formula	space group	case	theory	nuclear quadrupole coupling constant (NQCC) of gallium-69 [MHz]	Voronoi atomic spin population ρ [electrons]
wurtzite gallium mononitride	P6_3mc	Ga-site Re (Re_Ga), charge +2, spin 1, about C3v symmetry, nucleus: Ga with 4 N at 1.92 to 2.04 Å, 3.21 Å from the atom with the most spin, mean of 3 alike	DD-PBE0 on HSE06 geometries	31.3	0.014